DFT results

Calculations on Sc$_{Si}$ in sinoite (disilicon dinitride oxide) with HSE06 yield a distance from the Sc atom to its nearest neighbour, N (charge -3) of 2.03 Å and a displacement of the Sc atom from the lattice site (charge -3) of 0.49 Å.